Co2AgCu (R3m), (11-20) surface, 7.8 Å film; r²SCAN; surface energy per unit area 1.5 J/m2
CuInSn2 (P4/mmm), neutral Cu vacancy, 32-atom cell; r²SCAN; average nearest-neighbor outward relaxation at the defect site -0.030 Å; largest displacement magnitude among host-lattice atoms 0.058 Å